Calculated properties

## monoclinic In<sub>4</sub>Cu<sub>2</sub>Au(100) surface (C2/m), slab thickness = 7.1 Å
mBEEF results
remark: doubtful: the k-mesh, or the interpolation on it, may be too coarse
electron work function: 4.16 eV

## Sr2As (I4/mmm), (100) surface, 11.9 Å film
r2SCAN+D4 results
electron work function: 2.46 eV

## tetragonal FeTi<sub>4</sub>(100) surface (I4/m), slab thickness = 7.1 Å
r2SCAN+rVV10 results
electron work function: 3.60 eV

## FeCuSb, (11-20) thin film, ~8 Å thick, outermost Cu replaced by Ag
PBEsol results
electron work function: 4.46 eV

## CaIr2Sn2 (P4/nmm), (110) surface, 8.7 Å film
r2SCAN results
electron work function: 4.23 eV

## orthorhombic Pd<sub>3</sub>PtW<sub>2</sub>(110) surface (Pmm2), slab thickness = 9.0 Å
r2SCAN+SOC results
electron work function: 5.14 eV

## CoAg3Cu2 (P3m1), (11-20) surface, 4.1 Å film
PBEsol results
electron work function: 4.47 eV

## monoclinic Mo<sub>3</sub>Ta<sub>4</sub>(100) surface (C2/m), slab thickness = 10.1 Å
PBEsol results
electron work function: 4.19 eV